{"compound": "additional H2O unit in noncrystalline Ga₂O₃ (present as the molecule or as two hydroxyl species)", "system": "n-type conditions (E_F at the CBM), referenced to water vapour", "method": "DD-PBE0", "remark": "a learned potential made the glass; not checked against measurements, and a related check on crystals missed; without dispersion", "standard deviation over sites beside voids of the formation energy, charge 0, as two hydroxyls [eV]": 0.51, "site-to-site standard deviation of the formation energy at void-adjacent sites for the undissociated molecule, q = 0 [eV]": 0.44}